CO on Rh(100), supercell area of 1.16 nm² | rev-vdW-DF2 | Φ at 6.9 adsorbates per nm²: 6.79 eV | average net Bader charge on each adsorbate at 6.9 nm^-2: -0.19 e | Φ at 8.6 adsorbates per nm²: 6.97 eV | average net Bader charge on each adsorbate at 8.6 nm^-2: -0.19 e | Φ at 10.3 adsorbates per nm²: 7.12 eV | average net Bader charge on each adsorbate at 10.3 nm^-2: -0.17 e
Ir (Fm-3m), free-standing 3.11 nm thick (111) film, 14 atomic layers, with 7.8 N atoms/nm² adsorbed in an ordered layer on the top face | DFT (r2SCAN) (remark: this method missed its lab check on elements' work functions; the adsorbed layer is unstable against desorbing as molecules) | electron work function W, mean of the top and bottom sides: 5.89 eV
Ta2Si (I4/mcm), free-standing 1.16 nm thick (110) film, 11 atomic layers, both faces Ta-terminated and cut 0.75 Å above the next Si layer | PBEsol on rescaled r2SCAN geometries (remark: this method missed its lab check on elements' work functions) | Φ: 4.05 eV
cubic gold dialuminide (AuAl2) (Fm-3m), unsupported nanowire of diameter 0.57 nm with its axis along [110], made, 6 atoms per unit cell, composition Al4Au2 | DFT (r2SCAN) (remark: this method missed its lab check on elements' work functions; partly reconstructed from the ideal cut; magnetic here, unlike the bulk, perhaps spuriously; counted from a Fermi level inside its gap) | Φ: 4.47 eV
(2×1) O/W(110) surface (1/2 ML O in 3-fold hollows) with an additional 3.5 adsorbed Cl per nm², 1.13 nm² supercell | r2SCAN+rVV10 (remark: this method missed its lab check on level shifts) | WF: 5.05 eV | work function change relative to the unmodified surface: -0.08 eV
tetragonal titanium trialuminide (Al3Ti) (I4/mmm), freestanding 2.97-nm-thick (112)-oriented thin film, D0_22 structure, 13 atomic layers thick | PBEsol on rescaled r2SCAN geometries (remark: this method missed its lab check on elements' work functions) | Φ: 4.19 eV
tetragonal dimolybdenum nitride (Mo2N) (I41/amd), freestanding 0.21-nm-thick (100)-oriented thin film, 1-atomic-layer slab | RPBE on rescaled r2SCAN geometries (remark: this method missed its lab check on elements' work functions) | Φ: 4.60 eV
a rearranged form of bare C54-TiSi2(001), after adsorbing 5.1 O per nm², 1.57 nm² cell | r2SCAN+rVV10 (remark: a rebuilt layer, which a real surface needn't reach) | WF: 4.65 eV | work function change relative to the unmodified surface: 0.15 eV
H adsorbed on clean Co(0001), coverage 14.3 nm⁻², 0.63 nm² supercell | r2SCAN+rVV10 (remark: this method missed its lab check on level shifts) | WF: 5.01 eV | work function change relative to the unmodified surface: -0.07 eV
cubic tantalum(III) nitride (TaN) (Fm-3m), freestanding 3.08-nm-thick (100)-oriented thin film, 14-atomic-layer-thick film | DFT (r2SCAN) (remark: this method missed its lab check on elements' work functions; partly reconstructed from the ideal cut) | Φ: 3.03 eV
OsAl (Pm-3m), free-standing 0.57 nm diameter [110] nanowire, 8 atoms per repeat, as Al4Os4 | PBEsol on rescaled r2SCAN geometries (remark: this method missed its lab check on elements' work functions; partly reconstructed from the ideal cut) | Φ: 4.33 eV
an adlayer of CH3C on Al-terminated Ni2Al3(10-11), 1.21 nm² cell | rev-vdW-DF2 | Φ at 5.8 adsorbates per nm²: 3.54 eV | average net Bader charge on each adsorbate at 5.8 nm^-2: -2.09 e | Φ at 8.3 adsorbates per nm²: 3.75 eV | average net Bader charge on each adsorbate at 8.3 nm^-2: -2.01 e
cubic Mo3Al (Pm-3n), freestanding 0.61-nm-thick (110)-oriented thin film, 7 atomic planes, both surfaces ending in Mo 0.87 Å above the adjacent Al plane as cut | RPBE on rescaled r2SCAN geometries (remark: this method missed its lab check on elements' work functions) | Φ: 3.66 eV
Cl adsorbed on clean Pd(100), coverage 0.8 nm⁻², 1.21 nm² supercell | rev-vdW-DF2//r2SCAN+rVV10 (remark: its electronic state is in doubt; r2SCAN+rVV10 missed its lab check on level shifts; r2SCAN+rVV10's magnetism here may be an artefact) | WF: 5.41 eV | work function change relative to the unmodified surface: 0.02 eV
an adlayer of dmbd on Al/Ru-terminated RuAl(110), 1.77 nm² cell, dmbd: 2,3-dimethylbutadiene | rev-vdW-DF2 (remark: lies above a mixture of thinner and denser layers in rev-vdW-DF2) | Φ at 2.8 adsorbates per nm²: 3.19 eV | average net Bader charge on each adsorbate at 2.8 nm^-2: -0.79 e
tetragonal copper dialuminide (CuAl2) (I4/mcm), freestanding 4.8-nm-thick (110)-oriented thin film, 45 atomic planes, both surfaces truncated at the Al plane 1.35 Å above the next Al plane | PBEsol on rescaled r2SCAN geometries (remark: this method missed its lab check on elements' work functions) | Φ: 4.45 eV